First-principles data

Cu2HgSiS4 (space group I-42m, No. 121) by DFT (PBEsol) → Debye characteristic temperature from elastic data 299.9 K
NiLi7 (space group Fm-3m, No. 225), on the lattice of NiAg7 by OFR2 → net magnetization 0.0 μB per atom